DFT results

monoclinic HfSnO4 (010) surface [No. 11], slab thickness = 3.5 Å
functional: PBEsol
CBM depth below vacuum: 4.94 eV

InGaPSb [P3m1], (11-20) surface, 8.4 Å film
functional: PBEsol
CBM depth below vacuum: 3.93 eV

hexagonal diamond Si (10-10) surface [No. 194], 10.0 Å layer with hydrogen surface passivation
functional: HSEsol
CBM depth below vacuum: 3.56 eV

monoclinic ordered GeS0.5Se0.5 [No. 11], free-standing 2D crystal, 3-layer stack
functional: LDA
CBM depth below vacuum: 3.85 eV